First-principles data

When a parallel bilayer of CdI2-type ZnBr2 on ZrS2 in AbC CaB stacking (stacking listed bottom to top, anions in uppercase, layers strained to a common in-plane lattice constant) is calculated with rev-vdW-DF2 (remark: not checked against measurements; sensitive to the choice of valence shells), the interlayer sliding energy measured from the AbC AbC registry is 61.94 meV per unit cell and the interlayer spacing d (between the facing atomic planes) is 3.635 Å. We ran rev-vdW-DF2 on a HfSe2-supported HfSSe layer (Se-Hf-S upward) in AbC CaB registry (stacking listed bottom to top, anions in uppercase, layers strained to a common in-plane lattice constant) (remark: not checked against measurements; sensitive to the choice of valence shells) and found that its interlayer sliding energy measured from the AbC AbC registry is 86.27 meV per unit cell and its interlayer spacing d (between the facing atomic planes) is 3.633 Å.